formula & symmetry & system & theory & remark & result \\
\hline
CsPb$_{2}$F$_{5}$ & I4/mmm & neutral Pb vacancy defect (VPb), 32-atom supercell & r2SCAN & doubtful & computed width of the largest electronic gap close to E$_{F}$ 2.124 eV \\
kesterite-type Cu$_{2}$ZnSnSe$_{4}$ & - & Mn substituting for Sn (MnSn), site fraction 1/4 & r2SCAN+rVV10 & doubtful: the moment doesn't fit the electron count, so bands are partly filled on this k-mesh & net spin magnetization integrated over the cell 3.222 μ_B; maximum atom-resolved spin moment 4.131 μ_B \\
NbNiSi$_{2}$(100) surface & P4/nmm & film thickness 3.5 Å & MACE-MPA-0 (machine-learned potential) & - & γ$_{surf}$ 2.01 J m⁻² \\
TaMoSi & Ima2 & (010) surface, 9.0 Å film & vdW-DF-cx & - & WF 3.72 eV \\
BTeS & P$\bar{1}$ & - & PET-MAD-S 1.6+D3(BJ) (machine-learned potential) & - & atomic volume 26.5 Å^3/atom \\
Ca$_{2}$MnSnSe$_{4}$ & P2/m & neutral Ca vacancy defect (VCa) (site 2 of 2), 32-atom supercell & r2SCAN & doubtful & net spin magnetization integrated over the cell 18 μ_B \\
Ge2Si & P1 & Bi substituting for Ge (site 2 of 8), 1 in 16 & HSE06 & - & computed width of the largest electronic gap close to E$_{F}$ 0.385 eV; computed HOMO-LUMO gap 0.000 eV \\
Sr$_{2}$BiI(11$\bar{2}$0) surface & R$\bar{3}$m & film thickness 9.7 Å & HSEsol & - & computed bandgap energy 1.25 eV \\
Cd$_{3}$S$_{2}$Se(010) surface & Cc & film thickness 7.3 Å & HSE06 & - & computed bandgap energy 2.45 eV \\
K$_{2}$SiH$_{6}$ & P$\bar{3}$m1 & - & HISS & - & computed minimum vertical band gap 3.517 eV \\
Rh$_{2}$In$_{2}$Sn & P4/mbm & - & r2SCAN & - & E$_{form}$ -0.36 eV/atom \\
Rb$_{3}$NaW$_{2}$O$_{8}$ & P$\bar{3}$m1 & Mo substituting for W (MoW), site fraction 1/6 & r2SCAN+rVV10 & - & ΔE$_{sub}$ 0.59 eV \\
YLuHf$_{4}$C$_{3}$N$_{3}$ & P2/m & - & SevenNet-l3i5 (machine-learned potential) & - & atomic volume 13.0 Å^3/atom \\
Zr$_{2}$AuAl$_{2}$ & C2/m & Ag substituting for Au (AgAu), site fraction 1/6 & OFR2 & doubtful: it includes the strain energy of another functional's geometry & ΔE$_{sub}$ 1.13 eV \\
BaH2SiP4O14 & P-1 & Ge substituting for P (site 2 of 2), 1 in 8 & r2SCAN+rVV10 & doubtful: it includes the strain energy of another functional's geometry & ΔE$_{sub}$ 5.54 eV \\
CdHg$_{2}$Zn$_{2}$Te$_{5}$(100) surface & C2 & film thickness 10.0 Å & PET-OMAD-S (machine-learned potential) & - & γ$_{surf}$ 0.44 J m⁻² \\
Ba2ScPbO6 & Fm-3m & - & r2SCAN & doubtful: the average over energy may be far from the value at the Fermi level itself, and can even change the other way & DOS near E$_{F}$ (about ±0.4 eV) 0.744 states/eV per atom \\
TlCrOsO6 & P312 & - & PBEsol+SOC & doubtful: the moment doesn't fit the electron count, so bands are partly filled on this k-mesh & maximum atom-resolved spin moment 1.816 μ_B; max. abs. orbital moment on a single atom 0.065 μ_B \\
Au$_{3}$Ag$_{2}$In(11$\bar{2}$0) surface & P$\bar{6}$m2 & film thickness 8.9 Å & r2SCAN & - & γ$_{surf}$ 0.74 J m⁻² \\
WMoS3Te & R3m & neutral Te-on-Mo antisite, 54-atom cell & HSE06+D3(BJ) & doubtful: the moment doesn't fit the electron count, so bands are partly filled on this k-mesh & computed width of the largest electronic gap close to E$_{F}$ 0.213 eV; computed HOMO-LUMO gap 0.000 eV; net spin magnetization integrated over the cell 1 μ_B; maximum atom-resolved spin moment 0.187 μ_B \\
SrCa$_{2}$Zn$_{3}$ & P4/mmm & - & BLYP & - & DOS near E$_{F}$ (about ±0.2 eV) 0.691 states/eV per atom \\
ordered Ta$_{0.5}$Nb$_{0.5}$C & P31m & neutral Nb vacancy defect (VNb) (3-fold site), 36-atom supercell, referenced to the pure elements & r2SCAN & - & defect formation energy 2.60 eV \\
MnFe$_{2}$Co$_{3}$(010) surface & Cmmm & film thickness 6.0 Å & HSE06 & - & DOS near E$_{F}$ (about ±0.2 eV) 0.296 states/eV per atom; degree of spin polarisation around E$_{F}$ -31.84 %; maximum atom-resolved spin moment 3.860 μ_B \\
Ta$_{2}$RuCo$_{5}$ & Cmmm & - & r2SCAN+rVV10 & - & E$_{form}$ -0.09 eV/atom \\